{"compound": "an isolated pair of neutral V and Zn atoms", "system": "lowest electronic state found", "method": "scalar-relativistic r2SCAN", "E_HOMO at R = 0.6 Å [eV]": -2.49, "E_HOMO at R = 0.7 Å [eV]": -3.52, "E_HOMO at R = 0.8 Å [eV]": -3.96, "E_HOMO at R = 0.9 Å [eV]": -3.86, "E_HOMO at R = 1 Å [eV]": -3.32, "E_HOMO at R = 1.1 Å [eV]": -3.93}
{"compound": "nitrogen substituting for oxygen in amorphous InGaZnO4 generated with a cooling rate of 3 K/ps", "system": "where the removed O had bonds to Ga (1.85 Å), Zn (1.97 and 2.14 Å) and In (2.21 Å)", "method": "DFT-HSE06", "remark": "a learned potential made the glass; not checked against measurements, and a related check on crystals missed; one site in one model; includes a lasting rearrangement of the glass", "(-1/+1) defect level above the top of the valence band [eV]": 1.47}
{"compound": "aqueous conversion of [Al(C3H6NO3)(H2O)4]²⁺ (octahedral, singlet, ligand bound by 1 amine N and 1 carboxyl O, protonated at alcohol O) to [Al(C3H7NO3)(OH)(H2O)4]²⁺ (octahedral, singlet, ligand bound by 1 carboxyl O, protonated at alcohol O and amine N)", "system": "balanced by liquid water; ligand, in any protonation state: L-serinate", "method": "PBE0-D3(BJ)/SMD//B3LYP-D4 with no outer waters", "remark": "not checked against measurements", "standard Gibbs energy change (ΔG°, 25 °C) [kJ mol⁻¹]": 9.4}
{"compound": "MgO", "space_group": "Fm-3m", "system": "Al on Mg's site, charge +1, no free-carrier scattering", "method": "HSE06 (partly with r2SCAN force constants) + T-matrix and Boltzmann transport", "remark": "the same calculation in r2SCAN missed its lab check on dopants that give free carriers; the defect's scattering is probably a little low", "phononic thermal conductivity at room temperature with 1 × 10¹⁷ defects per cubic centimeter [W/m·K]": 54.9, "phonon heat conductivity for 1 × 10¹⁸ defects per cubic centimetre at room temperature [W/m·K]": 54.8, "κ_lat(300 K) at a defect concentration of 1×10¹⁹ cm⁻³ [W/m·K]": 54.3, "lattice thermal conductivity at room temperature for a defect concentration of 1 × 10²⁰ cm⁻³ [W/m·K]": 50.3, "k_L (300 K, defect conc. 1e21 cm⁻³) [W/m·K]": 35.5}
{"compound": "the gas-phase dissociative electron attachment e⁻ + InMeF2 → InMeF⁻ + F", "method": "ωB97M-V//ωB97X-D3(BJ)", "remark": "not checked against measurements", "thermochemical onset at 0 K [eV]": 2.88}
{"compound": "N-adsorbed NiAl(110) (θ = 17.3 N/nm², initially adsorbate-free surface)", "system": "removal of one surface atom as Ni(g), cell area 0.92 nm²", "method": "r2SCAN+rVV10", "remark": "not checked against measurements; a rebuilt layer, which a real surface needn't reach; an upper bound", "removal energy of the most easily removed site found, with surface species providing any ligands [eV]": 4.67}
{"compound": "gas-phase reaction Rh(acac)(C2H4)2 → Rh(acac)(C2H4) + C2H4", "system": "acac: acetylacetonato", "method": "r2SCAN-D4//PBE0-D3(BJ)", "remark": "not checked against measurements", "bond strength as the dissociation enthalpy at T = 298 K [kJ mol⁻¹]": 190.0}
{"compound": "B-doped wurtzite AlN with B on 16.7% of cation sites", "system": "(0001) film, 0% biaxial strain, one Al40B8N48 SQS, single-domain", "method": "DFT (LDA)", "remark": "the same calculation in r2SCAN+rVV10 missed its lab check", "substrate-clamped piezoelectric constant d33,f in the out-of-plane direction [pm/V]": 3.64}
{"compound": "CH3Cl adsorbate on γ-phase TiAl(110) with Al termination", "method": "rev-vdW-DF2", "remark": "this method missed its lab check on binding energies", "adsorption Gibbs free energy ΔG_ads(T, p) at T = 200 °C and p = 10 Pa, harmonic approximation [eV]": 0.69, "adsorption Gibbs free energy ΔG_ads(T, p) at T = 300 °C and p = 10 Pa, harmonic approximation [eV]": 0.89, "adsorption Gibbs free energy ΔG_ads(T, p) at T = 400 °C and p = 10 Pa, harmonic approximation [eV]": 1.09}
{"compound": "β-Si3N4(0001), surface coverage 6.0 NH2 nm⁻² and 6.0 NH nm⁻²", "system": "reaction Hf-N-H* + AlCl3 → Hf-N-AlCl2* + HCl (next cycle's ligand exchange; following N-H* + HfCl4 → N-HfCl3* + HCl and then N-HfCl3* + NH3 → N-HfCl2(NH2)* + HCl and then N-HfCl2(NH2)* + NH3 → N-HfCl(NH2)2* + HCl and then N-HfCl(NH2)2* + NH3 → N-Hf(NH2)3* + HCl; the grafted Hf is bonded to one N and two NH2 of the surface), surface supercell of 1.50 nm²", "method": "transition-state theory on rev-vdW-DF2//r2SCAN+rVV10", "remark": "r2SCAN+rVV10 missed its lab check on barriers; the products lie above the transition state; the saddle may be that of another motion", "base-10 logarithm of the rate constant (s⁻¹) at 100 °C, with the adsorbed state as the initial state": -0.6, "base-10 logarithm of the rate constant (s⁻¹) at 200 °C, with the adsorbed state as the initial state": 2.3, "base-10 logarithm of the rate constant (s⁻¹) at 300 °C, with the adsorbed state as the initial state": 4.3, "base-10 logarithm of the rate constant (s⁻¹) at 400 °C, with the adsorbed state as the initial state": 5.6}
{"compound": "SiH2(NEt2)2 adsorbed on amorphous Al2O3 with 7.2 OH per nm²", "system": "coverage 0.45 per nm², intact", "method": "r2SCAN+rVV10", "remark": "one small patch, and a learned potential made the glass; the surface is metastable, as it has a lower form", "E_def(surface) [eV]": 0.90, "adsorbate distortion energy [eV]": 0.51, "E_int between the deformed adsorbate and surface [eV]": -2.72, "nonlocal correlation contribution to the adsorption energy (dispersion) [eV]": -0.67}
{"compound": "RhF(OH)⁻ + F dissociation channel of electron attachment to an isolated RhF2(OH) molecule", "method": "PBE0-D3(BJ)//ωB97X-D3(BJ)", "remark": "not checked against measurements", "thermochemical onset at 0 K [eV]": 0.85}
{"compound": "dissociation of GeHCl⁻ into GeCl and H⁻ in the gas phase", "method": "ωB97M-V//ωB97X-D3(BJ)", "remark": "not checked against measurements", "dissociation energy (T = 0 K) [eV]": 3.25}
{"compound": "reaction Ir(CH2CHCHCH2)(Cp)* + O* → Ir(CH2CHCCH2)(Cp)* + OH* on Ir(211)", "method": "rev-vdW-DF2", "remark": "this method missed its lab check; the barrier may be far too high, as the path may not begin at the reactant's lowest pose", "activation energy E_a (reference: reactants adsorbed separately) [eV]": 2.32}
{"compound": "otherwise H-covered Si(001)-2×1 with rebonded SB steps", "system": "reaction C2H2(g) → C2H2* (addition to dangling bonds; one C atom bonds to each site) at two neighbouring rebonded atoms at a step's foot (bare Si and bare Si), 4.73 nm² cell", "method": "ωB97M-V//r2SCAN+rVV10", "remark": "r2SCAN+rVV10 missed its lab check on barriers; a barrierless path may exist", "energy barrier measured from the adsorbed state [eV]": 0.09, "E_TS relative to separated reactants [eV]": -0.78, "activation energy of the reverse reaction [eV]": 2.75, "overall kinetic barrier (largest cumulative energy climb between any state and a later one) [eV]": 0.09}
{"compound": "intermediate of the gas-phase ligand exchange Ru(C2H5)Cp(CO)2 + Al(CH3)3 → Ru(CH3)Cp(CO)2 + Al(C2H5)(CH3)2", "system": "singlet state, after bond formation but before bond cleavage", "method": "ωB97X-D3(BJ)", "interatomic distance R(Ru-C) for the bond cleaved during the reaction [angstrom]": 2.18, "Ru-C Mayer bond order (bond broken by the reaction)": 0.76, "interatomic distance R(Al-C) for the bond cleaved during the reaction [angstrom]": 2.08, "Al-C Mayer bond order (bond broken by the reaction)": 0.60, "Ru-C bond distance (bond that forms during the reaction) [angstrom]": 2.31, "MBO of the Ru–C bond that forms in the reaction": 0.52}